Within rev-vdW-DF2, atomic chlorine overlayer on the ruthenium (0001) surface (lateral cell area: 1.02 nm²) is found to have an E_f per adsorbate at 1.0 nm⁻² (average, referenced to Cl2(g)) of -2.61 eV, an E_f per adsorbate at 2.9 nm⁻² (average, referenced to Cl2(g)) of -2.62 eV, an E_f per adsorbate at 3.9 nm⁻² (average, referenced to Cl2(g)) of -2.62 eV, an E_f per adsorbate at 5.9 nm⁻² (average, referenced to Cl2(g)) of -2.53 eV, an E_f per adsorbate at 6.9 nm⁻² (average, referenced to Cl2(g)) of -2.45 eV and an E_f per adsorbate at 7.9 nm⁻² (average, referenced to Cl2(g)) of -2.33 eV.

Within r2SCAN+rVV10//rev-vdW-DF2, the CHC adlayer on the Si-terminated C54 TiSi2(111) surface (lateral cell area: 1.36 nm²) (remark: not checked against measurements) is found to have an E_f per adsorbate at 0.7 nm⁻² (average, referenced to CH4(g) and H2(g)) of 3.32 eV and an E_f per adsorbate at 2.9 nm⁻² (average, referenced to CH4(g) and H2(g)) of 3.30 eV.

Within optB88-vdW//rev-vdW-DF2, an adlayer of atomic Cl on Mo(111) (1.2 nm² cell) is found to have an E_f per adsorbate at 0.8 nm⁻² (average, referenced to Cl2(g)) of -3.02 eV, an E_f per adsorbate at 3.3 nm⁻² (average, referenced to Cl2(g)) of -3.11 eV, an E_f per adsorbate at 5.8 nm⁻² (average, referenced to Cl2(g)) of -3.13 eV, an E_f per adsorbate at 6.7 nm⁻² (average, referenced to Cl2(g)) of -3.07 eV, an E_f per adsorbate at 7.5 nm⁻² (average, referenced to Cl2(g)) of -2.96 eV and an E_f per adsorbate at 9.2 nm⁻² (average, referenced to Cl2(g)) of -2.68 eV.

Within rev-vdW-DF2, O/MoSi2(110) (atomic adlayer, tetragonal substrate, Mo/Si termination) (lateral cell area: 1.25 nm²) (remark: not checked against measurements) is found to have an E_f per adsorbate at 0.8 nm⁻² (average, referenced to O2(g)) of -3.43 eV, an E_f per adsorbate at 2.4 nm⁻² (average, referenced to O2(g)) of -3.36 eV, an E_f per adsorbate at 5.6 nm⁻² (average, referenced to O2(g)) of -3.32 eV, an E_f per adsorbate at 11.2 nm⁻² (average, referenced to O2(g)) of -3.22 eV, an E_f per adsorbate at 13.6 nm⁻² (average, referenced to O2(g)) of -3.18 eV and an E_f per adsorbate at 16.8 nm⁻² (average, referenced to O2(g)) of -3.13 eV.

CoSi2(110) slab with Co/Si termination and an adsorbed layer of Co atoms (lateral cell area: 1.21 nm²) was studied in rev-vdW-DF2 (remark: not checked against measurements; the surface itself rearranges; lies above a mixture of thinner and denser layers in rev-vdW-DF2; may be far too high, as forms that rebuild the surface were set aside), where its mean formation energy per adsorbate at 19.8 per nm², against Co(s) equals 0.22 eV.

an adlayer of iPr-amd on Al/Ni-terminated NiAl(110) (1.64 nm² cell, iPr-amd: N,N'-diisopropylacetamidinate) was studied in r2SCAN+rVV10//rev-vdW-DF2 (remark: not checked against measurements; a forced packing, past saturation), where its Ē_f per adsorbate (θ = 2.4 nm⁻², zero of energy: CH4(g), NH3(g), H2(g)) equals 7.42 eV.

Within r2SCAN+rVV10//rev-vdW-DF2, adsorbed CH3O on the Ni/Si-terminated (111) surface of NiSi (lateral cell area: 1.16 nm²) (remark: not checked against measurements) is found to have a Ē_f per adsorbate (θ = 0.9 nm⁻², zero of energy: CH4(g), H2O(g), H2(g)) of -0.44 eV, a Ē_f per adsorbate (θ = 2.6 nm⁻², zero of energy: CH4(g), H2O(g), H2(g)) of -0.44 eV, a Ē_f per adsorbate (θ = 4.3 nm⁻², zero of energy: CH4(g), H2O(g), H2(g)) of -0.25 eV, a Ē_f per adsorbate (θ = 5.2 nm⁻², zero of energy: CH4(g), H2O(g), H2(g)) of -0.22 eV and a Ē_f per adsorbate (θ = 7.8 nm⁻², zero of energy: CH4(g), H2O(g), H2(g)) of 0.01 eV.

an adlayer of TiCp on Si-terminated TiSi(210) (axes b < c < a) (lateral cell area: 1.95 nm²) was studied in rev-vdW-DF2 (remark: not checked against measurements; the program warned about an electronic state), where its E_f per adsorbate at 4.1 nm⁻² (average, referenced to Ti(s), CH4(g) and H2(g)) equals 4.29 eV.